At the r2SCAN+rVV10 level, the reaction SiHCl3(g) → SiCl3* + H* (dissociative adsorption) at two bonded surface atoms (bare Si and bare Si) on otherwise H-covered Si(110) (1.25 nm² cell) shows a r(Si-Si), bond formed, in the product geometry of 2.39 Å and a H–Si distance for the bond formed in the reaction, in the product of 1.49 Å.
At the PBE0-D3(BJ)//ωB97X-D3(BJ) level, the reaction H<sub>2</sub>O(g) + e⁻ → OH⁺(g) + H(g) + 2e⁻ (remark: not checked against measurements) shows a reaction threshold energy from thermochemistry at 0 K of 17.83 eV.
At the HSE06 level, V_O with added F near the a-Al<sub>2</sub>O<sub>3</sub>/a-In<sub>3</sub>GaZn<sub>2</sub>O<sub>8</sub> interface (z = 1.3 Å into amorphous In<sub>3</sub>GaZn<sub>2</sub>O<sub>8</sub>, with z = 0 at interface 1) (remark: one site in one model; shallow levels aren't counted) shows a q for E<sub>VBM</sub> ≤ E<sub>F</sub> ≤ E<sub>CBM</sub> in a-In<sub>3</sub>GaZn<sub>2</sub>O<sub>8</sub> of 1 e.
According to HSE06 on r2SCAN geometries, an interstitial Cu atom in densified a-SiO<sub>2</sub> (total charge -1, E<sub>F</sub> halfway between the band edges, sample mean over cells with the metal at each cell's lowest-energy site) (remark: not checked against measurements; the glass is a bond-switching model) has an insertion energy relative to an isolated Cu atom of 1.10 eV.